Calculated properties

At the HSE06@PBE level, ordered W0.5Mo0.5Se0.5S0.5Te (space group P3m1) (superlattice with 1/1 periodicity) shows a calculated E_gap of 0.83 eV.
According to DFT (PBEsol), KLaHfSnO6 (space group P4/mmm) (superlattice with 2/2 periodicity) has a calculated E_gap of 2.54 eV.
At the HSE03 level, orthorhombic BaTiO3 shows a calculated E_gap of 3.23 eV. In the lab, BaTiO3 (tetragonal, P4mm) shows a band gap of 3.3 eV.
At the PBE+SOC level, NbWMo6 (space group Pmmm) (superlattice with 1/1 periodicity) shows a calculated E_gap of 0.00 eV.